DFT results

With r2SCAN, we obtain for ordered Cs0.4Li0.6At in C2/m a formation energy from the elements of -1.6 eV per atom. Calculations on La2PtCuP2 in P-6m2 with SevenNet-l3i5 (machine-learned potential) yield a lowest ω_opt(Γ) (< 0 if imaginary) of -29.28 cm⁻¹. With PET-OMat-S (machine-learned potential), we obtain for ordered KNa0.5Li0.5Te in P-4m2 a lowest ω_opt(Γ) (< 0 if imaginary) of 55.99 cm⁻¹. Calculations on ordered CdBeSe0.5Te1.5 in P3m1 with PBEsol (remark: without LO-TO splitting) yield a highest-frequency Γ mode without LO–TO splitting of 482 cm⁻¹.